Calculations on a vacancy on the Hg sublattice (V_Hg) in In4HgAs4Se in R3m (in the growth that favours it most) with r²SCAN+rVV10 with HSE06 band edges yield a ΔE_f(q = +2) with the Fermi energy at the VBM of 2.25 eV, a ΔE_f(q = 0) with the Fermi energy at the VBM of 2.16 eV, a ΔE_f(q = -1) with the Fermi energy at the VBM of 2.19 eV and a ΔE_f(q = -2) with the Fermi energy at the VBM of 2.31 eV. Calculations on interstitial H in CuAu-ordered InGaP2 in P-4m2 (in the growth that favours it most) with r²SCAN with HSE06 band edges yield a ΔE_f(q = +1) with the Fermi energy at the VBM of 1.03 eV and a ΔE_f(q = -1) with the Fermi energy at the VBM of 3.39 eV. Calculations on interstitial As in Ga7AlAs8 in F-43m (in the growth that favours it most) with r²SCAN with HSE06 band edges yield a ΔE_f(q = +1) with the Fermi energy at the VBM of 2.94 eV, a ΔE_f(q = 0) with the Fermi energy at the VBM of 3.65 eV and a ΔE_f(q = -1) with the Fermi energy at the VBM of 4.57 eV. With r²SCAN with HSE06 band edges, we obtain for Ta on Lu's site in M-type LuTaO4 in C2/c (in the growth that favours it most) a ΔE_f(q = +2) with the Fermi energy at the VBM of -6.94 eV, a ΔE_f(q = +1) with the Fermi energy at the VBM of -2.96 eV, a ΔE_f(q = 0) with the Fermi energy at the VBM of 2.02 eV, a ΔE_f(q = -1) with the Fermi energy at the VBM of 7.12 eV, a ΔE_f(q = -3) with the Fermi energy at the VBM of 18.22 eV and a ΔE_f(q = -4) with the Fermi energy at the VBM of 23.72 eV. With r²SCAN with HSE06 band edges, we obtain for Mg on the Na site (Mg_Na) in Li3NaSiO4 in I41/a (in the growth that favours it most) (remark: further charges may be stable) a ΔE_f(q = +1) with the Fermi energy at the VBM of -3.03 eV and a ΔE_f(q = -1) with the Fermi energy at the VBM of 9.28 eV. Calculations on Zn on the Al site (Zn_Al) in aluminium nitride (AlN) (in the growth that favours it most) with r²SCAN with HSE06 band edges (remark: further charges may be stable) yield a ΔE_f(q = 0) with the Fermi energy at the VBM of 2.64 eV and a ΔE_f(q = -1) with the Fermi energy at the VBM of 3.93 eV. With r²SCAN with HSE06 band edges, we obtain for Hf on the Y site (Hf_Y) in yttrium trifluoride (YF3) in P63/m (in the growth that favours it most) a ΔE_f(q = +1) with the Fermi energy at the VBM of -6.66 eV, a ΔE_f(q = 0) with the Fermi energy at the VBM of 1.76 eV, a ΔE_f(q = -2) with the Fermi energy at the VBM of 20.46 eV and a ΔE_f(q = -3) with the Fermi energy at the VBM of 30.76 eV. With r²SCAN with HSE06 band edges, we obtain for Cl on the O site (Cl_O) in Sc3YO6 in Ia-3 (in the growth that favours it most) (remark: further charges may be stable) a ΔE_f(q = +1) with the Fermi energy at the VBM of -2.19 eV. With r²SCAN with HSE06 band edges, we obtain for a vacancy on the Sc sublattice (V_Sc) in Ga3ScN4 in Cm (in the growth that favours it most) (remark: further charges may be stable) a ΔE_f(q = +3) with the Fermi energy at the VBM of 2.12 eV, a ΔE_f(q = +2) with the Fermi energy at the VBM of 3.29 eV, a ΔE_f(q = +1) with the Fermi energy at the VBM of 4.60 eV, a ΔE_f(q = 0) with the Fermi energy at the VBM of 6.00 eV, a ΔE_f(q = -1) with the Fermi energy at the VBM of 7.83 eV and a ΔE_f(q = -2) with the Fermi energy at the VBM of 10.03 eV. Calculations on a vacancy on the S sublattice (V_S) in GaScSr2S5 in Cmc21 (site 4a at 0 0.29 0.02, in the growth that favours it most) with r²SCAN with HSE06 band edges (remark: further charges may be stable) yield a ΔE_f(q = +2) with the Fermi energy at the VBM of -1.58 eV, a ΔE_f(q = +1) with the Fermi energy at the VBM of 0.48 eV and a ΔE_f(q = 0) with the Fermi energy at the VBM of 3.23 eV. Calculations on Tm on Sr's site in Sr(OH)2 in Pnma (in the growth that favours it most) with r²SCAN with HSE06 band edges (remark: further charges may be stable) yield a ΔE_f(q = +1) with the Fermi energy at the VBM of -2.58 eV, a ΔE_f(q = 0) with the Fermi energy at the VBM of 3.14 eV and a ΔE_f(q = -1) with the Fermi energy at the VBM of 8.80 eV. Calculations on S on the P site (S_P) in Sr5P8 in C2/m (site 4i at 0.29 0 0.74, in the growth that favours it most) with r²SCAN+rVV10 with HSE06 band edges yield a ΔE_f(q = +1) with the Fermi energy at the VBM of 0.23 eV and a ΔE_f(q = -1) with the Fermi energy at the VBM of 2.54 eV. With r²SCAN+rVV10 with HSE06 band edges, we obtain for Pb vacancy in rock-salt PbSe in Fm-3m (in the growth that favours it most) a ΔE_f(q = 0) with the Fermi energy at the VBM of 0.62 eV, a ΔE_f(q = -1) with the Fermi energy at the VBM of 0.62 eV and a ΔE_f(q = -2) with the Fermi energy at the VBM of 0.62 eV. With r²SCAN+rVV10 with HSE06 band edges, we obtain for I on the Te site (I_Te) in digallium tritelluride (Ga2Te3) in Cc (site 4a at 0.13 0.42 0.36, in the growth that favours it most) a ΔE_f(q = +1) with the Fermi energy at the VBM of 0.54 eV, a ΔE_f(q = 0) with the Fermi energy at the VBM of 1.62 eV and a ΔE_f(q = -1) with the Fermi energy at the VBM of 2.73 eV. With r²SCAN with HSE06 band edges, we obtain for Mg on Al's site in InAl3P4 in P-43m (in the growth that favours it most) (remark: further charges may be stable) a ΔE_f(q = -1) with the Fermi energy at the VBM of 1.68 eV. Calculations on Tb on the Y site (Tb_Y) in InMgYS4 in Imma (in the growth that favours it most) with r²SCAN with HSE06 band edges yield a ΔE_f(q = +1) with the Fermi energy at the VBM of -0.03 eV and a ΔE_f(q = 0) with the Fermi energy at the VBM of 0.07 eV. With r²SCAN with HSE06 band edges, we obtain for Y on Ru's site in NaYRuH6 in F-43m (in the growth that favours it most) (remark: further charges may be stable) a ΔE_f(q = +1) with the Fermi energy at the VBM of 2.93 eV and a ΔE_f(q = 0) with the Fermi energy at the VBM of 6.16 eV. With r²SCAN+rVV10 with HSE06 band edges, we obtain for Sn vacancy in SnGeS3 in P21/c (in the growth that favours it most) (remark: further charges may be stable) a ΔE_f(q = +2) with the Fermi energy at the VBM of 1.29 eV, a ΔE_f(q = +1) with the Fermi energy at the VBM of 1.56 eV, a ΔE_f(q = 0) with the Fermi energy at the VBM of 1.64 eV, a ΔE_f(q = -1) with the Fermi energy at the VBM of 1.89 eV and a ΔE_f(q = -2) with the Fermi energy at the VBM of 2.35 eV. With r²SCAN with HSE06 band edges, we obtain for C on the P site (C_P) in CdSiAsP in I212121 (in the growth that favours it most) a ΔE_f(q = +1) with the Fermi energy at the VBM of 3.10 eV, a ΔE_f(q = 0) with the Fermi energy at the VBM of 2.93 eV and a ΔE_f(q = -1) with the Fermi energy at the VBM of 2.95 eV. With r²SCAN with HSE06 band edges, we obtain for Ce on the Zr site (Ce_Zr) in hafnium zirconate (HfZrO4) in P21 (in the growth that favours it most) a ΔE_f(q = 0) with the Fermi energy at the VBM of 0.61 eV, a ΔE_f(q = -1) with the Fermi energy at the VBM of 4.27 eV and a ΔE_f(q = -2) with the Fermi energy at the VBM of 10.10 eV. With r²SCAN with HSE06 band edges, we obtain for Ge on the P site (Ge_P) in α-zinc diphosphide (site 8b at 0.18 0.7 0.44, in the growth that favours it most) a ΔE_f(q = +1) with the Fermi energy at the VBM of 0.87 eV, a ΔE_f(q = 0) with the Fermi energy at the VBM of 1.22 eV and a ΔE_f(q = -1) with the Fermi energy at the VBM of 2.08 eV. With r²SCAN+rVV10 with HSE06 band edges, we obtain for Tm on the Ca site (Tm_Ca) in YCaLiBr6 in P-31c (in the growth that favours it most) (remark: further charges may be stable) a ΔE_f(q = +1) with the Fermi energy at the VBM of -3.44 eV, a ΔE_f(q = 0) with the Fermi energy at the VBM of 0.94 eV and a ΔE_f(q = -1) with the Fermi energy at the VBM of 6.21 eV. Calculations on Y vacancy in YAg2GaS4 in P1 (site 1a at 0.86 0.08 0.44, in the growth that favours it most) with r²SCAN with HSE06 band edges (remark: further charges may be stable) yield a ΔE_f(q = +1) with the Fermi energy at the VBM of 0.96 eV, a ΔE_f(q = -1) with the Fermi energy at the VBM of 2.26 eV, a ΔE_f(q = -2) with the Fermi energy at the VBM of 3.22 eV and a ΔE_f(q = -3) with the Fermi energy at the VBM of 4.05 eV. Calculations on Mg vacancy in MgBe2S3 in Cc (in the growth that favours it most) with r²SCAN with HSE06 band edges (remark: further charges may be stable) yield a ΔE_f(q = +2) with the Fermi energy at the VBM of 0.51 eV, a ΔE_f(q = 0) with the Fermi energy at the VBM of 2.13 eV, a ΔE_f(q = -1) with the Fermi energy at the VBM of 3.30 eV and a ΔE_f(q = -2) with the Fermi energy at the VBM of 5.39 eV. With r²SCAN with HSE06 band edges, we obtain for F on the O site (F_O) in W2Ba3O9 in R-3c (site 18e at 0.85 0 0.25, in the growth that favours it most) (remark: further charges may be stable) a ΔE_f(q = +1) with the Fermi energy at the VBM of -2.72 eV. With r²SCAN with HSE06 band edges, we obtain for Tb on the Ho site (Tb_Ho) in M-type holmium orthotantalate (in the growth that favours it most) a ΔE_f(q = 0) with the Fermi energy at the VBM of -0.03 eV. With r²SCAN with HSE06 band edges, we obtain for N on the Se site (N_Se) in CuTb3SiSe7 in P63 (site 6c at 0.1 0.58 0.74, in the growth that favours it most) (remark: further charges may be stable) a ΔE_f(q = +1) with the Fermi energy at the VBM of 2.97 eV, a ΔE_f(q = 0) with the Fermi energy at the VBM of 2.88 eV and a ΔE_f(q = -1) with the Fermi energy at the VBM of 3.23 eV. With r²SCAN with HSE06 band edges, we obtain for P on Ga's site in zinc-blende GaP in F-43m (in the growth that favours it most) a ΔE_f(q = +2) with the Fermi energy at the VBM of -0.07 eV, a ΔE_f(q = +1) with the Fermi energy at the VBM of 0.82 eV, a ΔE_f(q = 0) with the Fermi energy at the VBM of 2.12 eV, a ΔE_f(q = -1) with the Fermi energy at the VBM of 3.95 eV, a ΔE_f(q = -2) with the Fermi energy at the VBM of 6.34 eV and a ΔE_f(q = -3) with the Fermi energy at the VBM of 9.13 eV. Calculations on Li on Be's site in La3BeAlS7 in P63 (in the growth that favours it most) with r²SCAN with HSE06 band edges yield a ΔE_f(q = +1) with the Fermi energy at the VBM of 0.96 eV, a ΔE_f(q = 0) with the Fermi energy at the VBM of 1.48 eV and a ΔE_f(q = -1) with the Fermi energy at the VBM of 2.04 eV. Calculations on F on the O site (F_O) in two-layer pseudowollastonite (monocalcium silicate) (site 8f at 0.23 0.4 0.39, in the growth that favours it most) with r²SCAN with HSE06 band edges yield a ΔE_f(q = +1) with the Fermi energy at the VBM of -3.15 eV, a ΔE_f(q = 0) with the Fermi energy at the VBM of 2.30 eV and a ΔE_f(q = -1) with the Fermi energy at the VBM of 6.79 eV. With r²SCAN+rVV10 with HSE06 band edges, we obtain for interstitial Sr in Sr3AlP3 in Cmce (in the growth that favours it most) (remark: further charges may be stable) a ΔE_f(q = +2) with the Fermi energy at the VBM of 0.60 eV, a ΔE_f(q = +1) with the Fermi energy at the VBM of 2.26 eV and a ΔE_f(q = 0) with the Fermi energy at the VBM of 4.02 eV. With r²SCAN with HSE06 band edges, we obtain for a Zn-on-Ta antisite (Zn_Ta) in trirutile zinc tantalate (in the growth that favours it most) a ΔE_f(q = 0) with the Fermi energy at the VBM of 4.92 eV and a ΔE_f(q = -3) with the Fermi energy at the VBM of 7.69 eV.